First-principles data

- hexagonal CrN₂ (chromium dinitride) [P-6m2, no. 187]: PBEsol elastic constant C13 163.6 GPa, elastic constant C33 1229 GPa, elastic constant C44 265.0 GPa, Poisson's ratio (Hill average) 0.206, longitudinal speed of sound in a polycrystal 10.98 km/s, transverse speed of sound in a polycrystal 6.679 km/s